{"formula": "ordered PtGe₀.₅Si₀.₅", "sg": "No. 26", "case": "(010) surface plane, 18.1 Å film", "xc": "PET-OMat-S (machine-learned potential)", "surface energy [J/m²]": 1.5}
{"formula": "Al", "sg": "Fm-3m", "case": "(110) surface, 9.9 Å film", "xc": "SevenNet-0 (machine-learned potential)", "surface energy [J/m²]": 0.7, "lab value": "Al (fcc, Fm-3m): mean surface energy 1.14 J/m²"}